Simulation summary

Q: What does r²SCAN+rVV10 give for a 3-atom Al cluster on bare monoclinic HfO2(-111) (lowest flat-lying form)?
A: The shortest Al-Al distance in the cluster is 2.74 Å, the shortest distance to a surface O atom is 1.84 Å, the total Bader charge of the cluster is 1.54 e, the cluster-projected net spin moment, Hirshfeld scheme is 0.7 Bohr magnetons and the adhesion energy relative to the free cluster frozen in its supported geometry (positive = bound) is 4.79 eV.

Q: What does r²SCAN+rVV10 give for a 4-atom Al cluster on Ru(0001) (lowest heaped or upright form) (remark: the program warned about an electronic state)?
A: The shortest Al-Al distance in the cluster is 2.56 Å, the shortest distance to a surface Ru atom is 2.41 Å, the total Bader charge of the cluster is 3.11 e, the cluster-projected net spin moment, Hirshfeld scheme is 0.0 Bohr magnetons and the adhesion energy relative to the free cluster frozen in its supported geometry (positive = bound) is 10.84 eV.

Q: What does r²SCAN+rVV10 give for an adsorbed aluminum cluster of 3 atoms on single-layer WS2 (most stable flat-lying geometry)?
A: The shortest Al-Al distance in the cluster is 2.64 Å, the shortest distance to a surface S atom is 2.46 Å, the total Bader charge of the cluster is 1.08 e, the cluster-projected net spin moment, Hirshfeld scheme is 0.7 Bohr magnetons and the adhesion energy relative to the free cluster frozen in its supported geometry (positive = bound) is 1.25 eV.

Q: What does r²SCAN+rVV10 give for cluster of 5 Al atoms on Ta(110) (lowest-energy 3D or upright configuration)?
A: The shortest Al-Al distance in the cluster is 2.58 Å, the shortest distance to a surface Ta atom is 2.66 Å, the cluster-projected net spin moment, Hirshfeld scheme is 0.0 Bohr magnetons and the adhesion energy relative to the free cluster frozen in its supported geometry (positive = bound) is 12.01 eV.

Task: estimate the r²SCAN+rVV10 result for a 4-atom Al cluster on α-cristobalite SiO2(101) with 4.9 single silanols per nm² (lowest flat-lying form) (remark: may include a change of the surface itself; the flat form isn't level).
Answer: shortest Al-Al distance in the cluster 2.49 Å, shortest distance to a surface O atom 2.00 Å, total Bader charge of the cluster 0.35 e, cluster-projected net spin moment, Hirshfeld scheme 0.0 Bohr magnetons and adhesion energy relative to the free cluster frozen in its supported geometry (positive = bound) 1.12 eV

Q: What does r²SCAN+rVV10 give for a 4-atom Al cluster on TiN(111), with a full layer of O in the places of the next N (lowest heaped or upright form) (remark: an idealized termination)?
A: The shortest Al-Al distance in the cluster is 2.60 Å, the shortest distance to a surface O atom is 1.85 Å, the total Bader charge of the cluster is 4.59 e, the cluster-projected net spin moment, Hirshfeld scheme is 0.7 Bohr magnetons and the adhesion energy relative to the free cluster frozen in its supported geometry (positive = bound) is 8.29 eV.

Q: What does r²SCAN+rVV10 give for cluster of 2 Al atoms on Ag(111) (most stable flat-lying geometry)?
A: The shortest Al-Al distance in the cluster is 2.64 Å, the shortest distance to a surface Ag atom is 2.60 Å, the total Bader charge of the cluster is 1.27 e, the cluster-projected net spin moment, Hirshfeld scheme is 0.0 Bohr magnetons and the adhesion energy relative to the free cluster frozen in its supported geometry (positive = bound) is 4.31 eV.

Q: What does r²SCAN+rVV10 give for Al ad-cluster of 6 atoms on Al(111) (lowest-energy 3D or upright configuration)?
A: The shortest Al-Al distance in the cluster is 2.61 Å, the shortest distance to a surface Al atom is 2.61 Å, the cluster-projected net spin moment, Hirshfeld scheme is 0.0 Bohr magnetons and the adhesion energy relative to the free cluster frozen in its supported geometry (positive = bound) is 8.52 eV.

Task: estimate the GGA-PBEsol result for Al_6 on clean tetragonal W2N(001) (β-Mo2N structure) (most stable flat-lying geometry) (remark: the surface is metastable, as it has a lower form).
Answer: shortest Al-Al distance in the cluster 2.94 Å, shortest distance to a surface N atom 1.94 Å, total Bader charge of the cluster 4.52 e, cluster-projected net spin moment, Hirshfeld scheme 0.0 Bohr magnetons and adhesion energy relative to the free cluster frozen in its supported geometry (positive = bound) 17.40 eV

Task: estimate the r²SCAN+rVV10 result for a 4-atom Al cluster on monolayer WSe2 (lowest flat-lying form).
Answer: shortest Al-Al distance in the cluster 2.61 Å, shortest distance to a surface Se atom 2.64 Å, total Bader charge of the cluster 0.89 e, cluster-projected net spin moment, Hirshfeld scheme 0.0 Bohr magnetons and adhesion energy relative to the free cluster frozen in its supported geometry (positive = bound) 1.74 eV

Task: estimate the r²SCAN+rVV10 result for Al_6/GaAs(110) (clean surface) (lowest-energy 3D or upright configuration).
Answer: shortest Al-Al distance in the cluster 2.57 Å, shortest distance to a surface As atom 2.49 Å, total Bader charge of the cluster 3.85 e, cluster-projected net spin moment, Hirshfeld scheme 0.0 Bohr magnetons and adhesion energy relative to the free cluster frozen in its supported geometry (positive = bound) 7.12 eV